First-principles data

According to DFT (r2SCAN), La2GaSn [Amm2] has an electrons per atom (filled shells, La 5d) of 2.1, a band centre from the Fermi level (filled shells, La 5d) of -1.53 eV, an electrons per atom (filled shells, La 4f) of 0.1, a band centre from the Fermi level (filled shells, La 4f) of -1.23 eV, an electrons per atom (filled shells, Ga 4s) of 1.2 and a band centre from the Fermi level (filled shells, Ga 4s) of -5.87 eV.